First-principles data

SnGeSi4N8 (Pm) was studied in TPSS (remark: doubtful: it includes the strain energy of another functional's geometry), where its energy of mixing from GeSi2N4 and SnSi2N4 in the P21/m structure equals 20.59 meV/atom.